DFT results

Crystal & Symmetry & System & Method & Result \\
\hline
W$_2$VSnS$_8$ & Imm2 & -1.5% biaxial strain in the (010) plane & r2SCAN+D3(BJ) & longest distance from S to its first shell of neighbours 2.518 Å; strain normal to the (010) plane 0.807 % \\
C$_4$H$_{12}$F$_4$O$_2$S$_2$Sn$_2$ & P$\bar{1}$ & at 1.5 GPa & r2SCAN+D3(BJ) & longest distance from S to its first shell of neighbours 1.537 Å; change in volume -9.036 % \\